Computed values

Compound	Symmetry	System	Functional	Remark	Result	experiment
Zn₂SeTe	R3m	-1% biaxial strain in the (0001) plane	PET-MAD-S 1.6 (machine-learned potential)	-	strain energy per atom 1.787 meV/atom; average in-plane stress (tensile positive) -1.116 GPa	-
MnCoNi₆	P4/mmm	-	GGA-PBEsol	-	lowest zone-center optical phonon frequency (negative if imaginary) 162.1 1/cm	-
W₃MoSe₆Te₂	Pmm2	-1% uniaxial strain along [001]	PBE+D3(BJ)	doubtful: the k-points may have missed a band edge, or a crossing of bands	conduction-band effective mass 0.62 m₀	-
ZrSi₃O₈	C2/m	-	SevenNet-l3i5+D3(BJ) (machine-learned potential)	-	E_f -2.7 eV atom⁻¹	-
smithsonite (ZnCO₃)	-	+0.5% biaxial strain in the (0001) plane	GGA-PBEsol	-	relative change in the (0001) interplanar spacing -0.523 %	-
Sr2SnZrO6	P4/mmm	-	HSE	-	calculated energy gap 4.0 eV	-
Sn₂CSiO₈	C2	+1% biaxial strain in the (100) plane	PBEsol+D3(BJ)	doubtful	harmonic mean of the directional hole effective masses 6.173 m₀	-
Y₂PF₃	Cmmm	at 2 GPa	HSE06@PBE	-	calculated minimum direct band gap 1.917 eV	-
Ag₃In₃Bi₂	Pm	at 1.5 GPa	LDA	-	atomic volume 23 A^3/atom	-
CuLi₂Sn	Fm3̄m	-	GGA-PBE	-	DOS near EF (about ±0.2 eV) 0.300 states/eV per atom; average Fermi velocity 10.27 10⁵ m/s	-
AlB₇N₈	Imm2	at 4 GPa	PBE+D3(BJ)	doubtful	conduction-band effective mass 0.78 m₀	-
4H-Ge	P63/mmc	+2.25% biaxial strain in the (0001) plane, other dimensions held	GFN1-xTB (tight binding)	without LO-TO splitting	highest Γ-point phonon frequency 204 1/cm	unstrained Ge (diamond type, Fd-3m): highest zone-centre phonon = 301 cm⁻¹ (Raman scattering)